DFT results

crystal, symmetry, case, functional, density of states N(E) averaged over approximately EF ± 0.4 eV [states/eV per atom]
rhombohedral ZnAg2La, #166, "neutral V_Zn, 32-atom host supercell", HISS, 0.526